Task: estimate the r²SCAN result for Cd$_2$SiGePAs$_3$ [No. 1].
Answer: reciprocal of the direction-averaged inverse hole effective mass 0.147 mₑ, G$_{Hill}$ 34.55 GPa, Young's modulus (Voigt–Reuss–Hill average) 88.65 GPa, formation energy referenced to the C2 phases of Cd$_2$Si$_2$PAs$_3$ and Cd$_2$Ge$_2$PAs$_3$ -0.170 meV/atom, Voigt-Reuss-Hill Poisson ratio ν$_{VRH}$ 0.283 and polycrystalline longitudinal sound velocity 4.755 km s⁻¹

Task: estimate the SOGGA result for TaRhAl$_2$ [No. 123] (remark: doubtful).
Answer: average band velocity magnitude at E$_F$ 5.027 10⁵ m/s

Task: estimate the r²SCAN result for the AuCuF$_6$(11-20) surface [No. 148] (10.6 Å film).
Answer: CBM depth below vacuum 8.63 eV

Q: What does HSE06 give for Ba$_4$Ca$_8$AlPb$_3$ [No. 8]?
A: The density of states within about 0.4 eV of the Fermi energy is 0.506 states/eV per atom.

Q: What does HISS+SOC give for the InAl$_3$P$_2$Sb$_2$(11-20) surface [No. 156] (8.3 Å film)?
A: The calculated min. direct gap is 2.042 eV.

Task: estimate the LDA result for a thin film exposing the (111) face of PrSn$_3$ (about 8 Å thick) (remark: doubtful).
Answer: density of states within about 0.2 eV of the Fermi energy 3.236 states/eV per atom

Task: estimate the r²SCAN result for Mn$_4$Co$_3$Ni [No. 123].
Answer: cell length a 2.858 Å and lattice parameter c 11.47 Å

Task: estimate the PBE0 result for Sr2Sc2CuAgTe6 [Amm2] (remark: doubtful: it includes the strain energy of another functional's geometry).
Answer: formation energy referenced to the Cmcm phases of SrScCuTe$_3$ and SrScAgTe$_3$ 0.513 meV/atom

Task: estimate the r²SCAN result for palladium at the iridium position (Pd$_{Ir}$) in TiFeIrGa [No. 216] (1 in 8) (remark: doubtful).
Answer: substitution energy E$_{sub}$ 0.96 eV

Task: estimate the SevenNet-l3i5 (machine-learned potential) result for the Sc$_3$Ta$_2$NbC$_6$(010) surface [No. 12] (4.8 Å film).
Answer: specific surface energy 2.85 J/m²

Task: estimate the HSE06 result for a neutral missing calcium atom (V$_{Ca}$) in Ca$_2$YCu$_9$ [No. 12] (36-atom cell).
Answer: density of states within about 0.4 eV of the Fermi energy 0.340 states/eV per atom

Q: What does r²SCAN give for oxygen at the nitrogen position (O$_{N}$) in GaAlNP [No. 26] (1 in 8)?
A: The cell length a is 3.596 Å, the b-axis length is 6.032 Å, the lattice parameter c is 5.655 Å, the ⟨d⟩ from the doped site to its 4 NNs is 2.147 Å and the relative change in volume per atom is 1.512 %.

Task: estimate the PBEsol result for TlIn$_2$N$_3$O$_6$ [No. 5].
Answer: atomic volume 15.2 Å³ per atom

Q: What does HSE06 give for the Sc$_2$Pt$_4$AlSi(010) surface [No. 38] (5.3 Å film) (remark: doubtful)?
A: The density of states within about 0.2 eV of the Fermi energy is 0.431 states/eV per atom.

Task: estimate the r²SCAN result for In$_5$P$_4$Sb [No. 44].
Answer: calculated VBM–CBM gap 0.29 eV

Q: What does BLYP give for the (001) surface of CdZnGe2O6 [C2/c] (10.6 Å film)?
A: The E$_{vac}$ − E$_{VBM}$ is 6.49 eV.